## ordered K0.5Na0.5ZnF3 in Fm-3m, -1.5% uniaxial strain along [001]
DFT-PBE results
density: 3.732 g/cm³
mean distance to the nearest neighbour: 2.206 Å
shortest distance from K to its first shell of neighbours: 2.881 Å
longest distance from K to its first shell of neighbours: 2.909 Å
mean transverse strain: 0.420 %